First-principles data

According to MS-B86bl, the (10-10) facet of Rh3Y2Zr (P-3m1) (4.1 Å film) has a density of states within about 0.2 eV of the Fermi level of 1.000 states/eV per atom.

At the r2SCAN level, the (110) surface of Ca5Ag (P4/mmm) (5.3 Å film) shows a density of states within about 0.2 eV of the Fermi level of 0.991 states/eV per atom.